DFT results

Calculations on the reaction Rh(C2H4)2(Cp)* → Rh(C2H4)(Cp)* + C2H4* on Rh(111) precovered with 12.7 H per nm² (slab area 1.57 × 10⁻¹⁴ cm² per cell) with RPBE//rev-vdW-DF2 (remark: any barrier to entering the layer is left out; only an estimate, as no saddle converged) yield a transition-state level on the energy profile, with the gas-phase reactant as zero of 1.57 eV. With harmonic transition-state theory on r2SCAN+rVV10//rev-vdW-DF2, we obtain for the reaction (CH3)2NNH2* + O* → CH3N(CH2)NH2* + OH* on Mo(110) precovered with 10.7 O per nm² (slab area 1.12 × 10⁻¹⁴ cm² per cell) (remark: the same calculation in rev-vdW-DF2 missed its lab check on clean surfaces' barriers; the layer rearranges into a higher form than its reference, and a lower one may exist; the layer has a lower arrangement that the search missed; may be too fast, as any rise to the separated fragments isn't counted) a 200 °C forward rate constant per site at unit coverages, log10(k/s⁻¹) of -7.5, a 300 °C forward rate constant per site at unit coverages, log10(k/s⁻¹) of -3.9 and a 400 °C forward rate constant per site at unit coverages, log10(k/s⁻¹) of -1.5. Calculations on a 6-atom Nb cluster on β-Si3N4(10-10) with 4.5 NH2 and 4.5 NH per nm² (most stable configuration found, no reaction with the surface) with rev-vdW-DF2 (remark: the same calculation in r2SCAN+rVV10 missed its lab check; rests on an intact structure that is metastable against reacting with the surface) yield a binding energy per atom relative to isolated adatoms (positive = bound) of 3.22 eV, a binding energy of one atom to the rest of the adsorbed cluster, relative to an isolated adatom (positive if bound) of 4.26 eV, a formation energy per metal atom (reference: bulk metal) of 2.30 eV, an E_4 + E_2 − EN (adsorbed clusters, N the total number of atoms) of 4.90 eV and an E_3 + E_3 − EN (adsorbed clusters, N the total number of atoms) of 4.56 eV. Calculations on an In atom (bonded to 5 O and 1 H; to 5 O without the defect; 1.80 Å from the defect) at an O vacancy holding one H (charge +1; as H on metal; the missing O was bonded to 3 In and 1 Zn; nearest metals In at 1.8 Å, In at 2.0 Å, Zn at 2.2 Å, In at 2.4 Å and In at 3.4 Å) in amorphous In-Zn mixed oxide with a molar In-to-Zn ratio of 5:1 with LAK on r2SCAN geometries (remark: such values missed their lab check, which had only other elements; a learned potential made the glass; includes a lasting rearrangement of the glass) yield a ¹¹⁵In nuclear quadrupole coupling constant (C_Q) of -163 MHz.